First-principles data

Formula & Case & Functional & Remark & Result \\
\hline
amorphous In-Ga-Zn oxide (In:Ga:Zn = 2:3:1) & O atom (bonded to 1 In and 2 Ga; 3.42 Å from the defect) at interstitial H (charge +1; as a hydroxyl; nearest metals Ga at 2.5 Å, Ga at 2.6 Å, Ga at 2.6 Å, Zn at 2.7 Å and In at 2.8 Å) & r²SCAN & such values missed their lab check; a learned potential made the glass & ¹⁷O QCC (C_Q) 4.48 MHz; η (EFG) 0.57 \\
amorphous indium gallium oxide with an atomic In:Ga ratio of 1:2 & O atom (bonded to 2 In and 1 Ga; 2.98 Å from the defect) at an O vacancy (charge +2; the missing O was bonded to 1 In and 2 Ga; nearest metals Ga at 1.7 Å, Ga at 2.0 Å, In at 2.5 Å, Ga at 3.0 Å and Ga at 3.0 Å) & r²SCAN & such values missed their lab check; a learned potential made the glass & ¹⁷O QCC (C_Q) 5.05 MHz; η (EFG) 0.33 \\
amorphous In-Ga-Zn oxide (In:Ga:Zn = 1:4:1) & O atom (bonded to 1 In and 2 Ga; 2.73 Å from the defect) at an O vacancy with one H 3.1 Å away (charge -1; as H on metal; the missing O was bonded to 3 Ga; the metals nearest to the vacant site are Ga at 1.6 Å, Ga at 2.3 Å, Ga at 2.6 Å, Ga at 3.0 Å and Zn at 3.2 Å) & HSE06 on r2SCAN geometries & such values missed their lab check; a learned potential made the glass; it may ionize in a larger cell; metals trap two of the electrons, and in HSE06 such forms are almost never as stable as charge +1; includes a lasting rearrangement of the glass & ¹⁷O QCC (C_Q) 4.85 MHz \\
amorphous indium gallium oxide with an atomic In:Ga ratio of 1:5 & O atom (bonded to 1 In and 2 Ga; 2.66 Å from the defect) at an O vacancy holding two H (charge 0; as two H on metals; the missing O was bonded to 1 In and 2 Ga; nearest metals Ga at 2.0 Å, In at 2.0 Å, Ga at 2.4 Å, Ga at 3.0 Å and Ga at 3.2 Å) & r²SCAN & such values missed their lab check; a learned potential made the glass & ¹⁷O QCC (C_Q) 4.55 MHz; η (EFG) 0.54 \\
In-Ga-Zn oxide (amorphous, 4:1:1 metal atomic ratio) & O atom (of a hydroxyl; neighbours In at 2.09 Å (which has 5 O), In at 2.28 Å (6 O), In at 2.41 Å (6 O); H at 0.972 Å; 0.97 Å from the defect) at interstitial H (charge +1; as a hydroxyl; nearest metals In at 2.5 Å, In at 2.5 Å, In at 2.8 Å, In at 3.0 Å and In at 3.3 Å) & r²SCAN & such values missed their lab check; a learned potential made the glass & ¹⁷O QCC (C_Q) -5.46 MHz; η (EFG) 0.51 \\
In-Ga-Zn oxide (amorphous, 3:2:1 metal atomic ratio) & O atom (bonded to 3 In; 2.47 Å from the defect) at interstitial H (charge -1; as H on metal; nearest metals Ga at 1.6 Å, In at 2.3 Å, Zn at 2.7 Å, In at 2.8 Å and In at 3.3 Å) & LAK on r2SCAN geometries & such values missed their lab check; a learned potential made the glass; usually not the lowest form at this charge & ¹⁷O QCC (C_Q) 5.84 MHz \\
amorphous In-Zn oxide (In:Zn = 1:2) & O atom (bonded to 1 In and 3 Zn; 3.17 Å from the defect) at interstitial H (charge -1; as a hydroxyl; nearest metals Zn at 2.2 Å, Zn at 2.5 Å, Zn at 2.6 Å, In at 2.8 Å and In at 2.9 Å) & r²SCAN & such values missed their lab check; a learned potential made the glass; it may ionize in a larger cell; metals trap two of the electrons, and in HSE06 such forms are almost never as stable as charge +1 & ¹⁷O QCC (C_Q) 3.68 MHz; η (EFG) 0.65 \\
amorphous In-Ga oxide (In:Ga = 1:1) & O atom (bonded to 2 In and 2 Ga at 1.85 to 2.31 Å), defect-free, quenched sample 8 & LAK on r2SCAN geometries & such values missed their lab check; a learned potential made the glass & ¹⁷O QCC (C_Q) -1.63 MHz \\
amorphous In-Zn oxide (In:Zn = 5:1) & O atom (bonded to 2 In and 1 Zn at 1.96 to 2.16 Å), defect-free, quenched sample 4 & r2SCAN with semicore states & such values missed their lab check; a learned potential made the glass & ¹⁷O QCC (C_Q) -3.95 MHz \\
In-Ga-Zn oxide (amorphous, 3:1:1 metal atomic ratio) & O atom (bonded to 3 In and 1 Zn at 1.97 to 2.26 Å), quenched sample no. 5, free of defects & r2SCAN with semicore states & such values missed their lab check; a learned potential made the glass; the sign means little, as η is near 1 & ¹⁷O QCC (C_Q) -1.41 MHz \\
In-Ga-Zn oxide (amorphous, 2:1:2 metal atomic ratio) & O atom (bonded to 1 In, 1 Ga and 2 Zn; 3.61 Å from the defect) at an O vacancy (charge 0; the missing O was bonded to 2 In and 1 Ga; nearest metals In at 1.5 Å, In at 2.0 Å, Ga at 2.1 Å, Ga at 3.2 Å and Zn at 3.4 Å) & HSE06 on r2SCAN geometries & such values missed their lab check; a learned potential made the glass; the sign means little, as η is near 1 & ¹⁷O QCC (C_Q) -2.14 MHz \\
amorphous In-Ga-Zn oxide (In:Ga:Zn = 1:2:1) & O atom (bonded to 1 In and 2 Ga at 1.85 to 2.35 Å), defect-free, quenched sample 5 & r2SCAN with semicore states & such values missed their lab check; a learned potential made the glass & ¹⁷O QCC (C_Q) 5.97 MHz \\
amorphous indium zinc oxide with an atomic In:Zn ratio of 1:3 & O atom (bonded to 4 Zn; 3.58 Å from the defect) at interstitial H (charge +1; as a hydroxyl; nearest metals Zn at 2.4 Å, Zn at 2.4 Å, Zn at 2.5 Å, Zn at 2.5 Å and In at 3.0 Å) & HSE06 on r2SCAN geometries & such values missed their lab check; a learned potential made the glass; includes a lasting rearrangement of the glass & ¹⁷O QCC (C_Q) -1.54 MHz \\
amorphous indium gallium oxide with an atomic In:Ga ratio of 2:1 & O atom (bonded to 3 In; 2.97 Å from the defect) at an O vacancy holding one H (charge +1; as H on metal; the missing O was bonded to 2 In and 1 Ga; nearest metals Ga at 2.0 Å, In at 2.1 Å, In at 2.2 Å, In at 3.4 Å and In at 3.6 Å) & HSE06 on r2SCAN geometries & such values missed their lab check; a learned potential made the glass; includes a lasting rearrangement of the glass & ¹⁷O QCC (C_Q) 6.31 MHz \\
a-Ga2O3 & O atom (bonded to 3 Ga at 1.81 to 1.98 Å), quenched sample no. 5, free of defects & LAK on r2SCAN geometries & such values missed their lab check; a learned potential made the glass & ¹⁷O QCC (C_Q) 5.49 MHz \\
amorphous indium zinc oxide with an atomic In:Zn ratio of 2:1 & O atom (bonded to 3 In; to 4 In without the defect; 2.35 Å from the defect) at an O vacancy holding two H (charge 0; as two H on metals; the missing O was bonded to 4 In; nearest metals In at 2.1 Å, In at 2.3 Å, In at 2.4 Å, In at 2.8 Å and Zn at 3.7 Å) & LAK on r2SCAN geometries & such values missed their lab check; a learned potential made the glass & ¹⁷O QCC (C_Q) 4.88 MHz \\
amorphous Ga-Zn oxide (Ga:Zn = 2:1) & O atom (bonded to 3 Ga; 3.22 Å from the defect) at an O vacancy with two H 3.4 and 5.8 Å away (charge +2; as one H on metal and a hydroxyl; the missing O was bonded to 2 Ga and 1 Zn; the metals nearest to the vacant site are Ga at 1.7 Å, Ga at 2.0 Å, Zn at 2.2 Å, Ga at 3.3 Å and Zn at 3.4 Å) & LAK on r2SCAN geometries & such values missed their lab check; a learned potential made the glass; includes a lasting rearrangement of the glass & ¹⁷O QCC (C_Q) 5.70 MHz \\
amorphous gallium zinc oxide with an atomic Ga:Zn ratio of 5:1 & O atom (bonded to 1 Ga and 2 Zn; 3.26 Å from the defect) at an O vacancy with one H 2.4 Å away (charge -1; as H on metal; the missing O was bonded to 2 Ga and 1 Zn; the metals nearest to the vacant site are Ga at 1.5 Å, Zn at 1.7 Å, Ga at 2.1 Å, Ga at 2.6 Å and Ga at 2.9 Å) & LAK on r2SCAN geometries & such values missed their lab check; a learned potential made the glass; metals trap two of the electrons & ¹⁷O QCC (C_Q) 4.66 MHz \\
amorphous In-Ga-Zn oxide (In:Ga:Zn = 1:3:6) & O atom (bonded to 1 Ga and 3 Zn at 1.83 to 2.22 Å), defect-free, quenched sample 8 & LAK on r2SCAN geometries & such values missed their lab check; a learned potential made the glass & ¹⁷O QCC (C_Q) 3.17 MHz \\
In-Ga-Zn oxide (amorphous, 1:1:2 metal atomic ratio) & O atom (bonded to 3 In and 1 Zn; 2.89 Å from the defect) at interstitial H (charge -1; as a hydroxyl; nearest metals Zn at 2.4 Å, In at 2.6 Å, In at 2.7 Å, Ga at 2.9 Å and Zn at 2.9 Å) & r²SCAN & such values missed their lab check; a learned potential made the glass; it may ionize in a larger cell; metals trap two of the electrons, and in HSE06 such forms are almost never as stable as charge +1; includes a lasting rearrangement of the glass & ¹⁷O QCC (C_Q) -2.08 MHz; η (EFG) 0.36 \\
amorphous gallium zinc oxide with an atomic Ga:Zn ratio of 1:1 & O atom (bonded to 2 Ga and 2 Zn; 3.73 Å from the defect) at interstitial H (charge +1; as a hydroxyl; nearest metals Ga at 2.4 Å, Zn at 2.6 Å, Zn at 2.6 Å, Ga at 2.6 Å and Zn at 2.7 Å) & HSE06 on r2SCAN geometries & such values missed their lab check; a learned potential made the glass & ¹⁷O QCC (C_Q) 3.94 MHz \\
a-InGaZnO4 & O atom (bonded to 1 In and 2 Ga; 3.08 Å from the defect) at an O vacancy with one H 2.4 Å away (charge -1; as H on metal; the missing O was bonded to 3 In and 1 Ga; the metals nearest to the vacant site are Ga at 1.4 Å, In at 1.9 Å, In at 2.1 Å, In at 2.5 Å and Ga at 3.4 Å) & r²SCAN & such values missed their lab check; a learned potential made the glass; it may ionize in a larger cell; metals trap two of the electrons, and in HSE06 such forms are almost never as stable as charge +1 & ¹⁷O QCC (C_Q) 3.60 MHz; η (EFG) 0.77 \\
In-Ga-Zn oxide (amorphous, 2:1:3 metal atomic ratio) & O atom (bonded to 1 In, 1 Ga and 1 Zn at 1.81 to 2.07 Å), quenched sample no. 7, free of defects & LAK on r2SCAN geometries & such values missed their lab check; a learned potential made the glass & ¹⁷O QCC (C_Q) -3.72 MHz \\
amorphous gallium zinc oxide with an atomic Ga:Zn ratio of 1:5 & O atom (bonded to 1 Ga and 2 Zn; 3.40 Å from the defect) at an O vacancy (charge 0; the missing O was bonded to 2 Ga and 1 Zn; nearest metals Ga at 1.3 Å, Ga at 1.5 Å, Zn at 2.6 Å, Zn at 3.1 Å and Zn at 3.1 Å) & r²SCAN & such values missed their lab check; a learned potential made the glass & ¹⁷O QCC (C_Q) 4.04 MHz; η (EFG) 0.49 \\
amorphous In-Ga-Zn oxide (In:Ga:Zn = 5:1:6) & O atom (bonded to 2 In and 2 Zn; 2.57 Å from the defect) at interstitial H (charge +1; as a hydroxyl; nearest metals In at 2.4 Å, Zn at 2.5 Å, In at 2.6 Å, In at 2.7 Å and In at 3.0 Å) & r²SCAN & such values missed their lab check; a learned potential made the glass & ¹⁷O QCC (C_Q) -3.04 MHz; η (EFG) 0.84 \\